Calculated properties

We ran r2SCAN+rVV10 on avogadrite (KBF<sub>4</sub>) and found that its frequency of the softest optical mode at the Brillouin-zone center is 50 1/cm and its highest Γ-point phonon frequency including LO–TO splitting is 1181 1/cm.

When LiSrBi (Pnma) is calculated with r2SCAN+rVV10, the frequency of the softest optical mode at the Brillouin-zone center is 51 1/cm and the highest Γ-point phonon frequency including LO–TO splitting is 332 1/cm.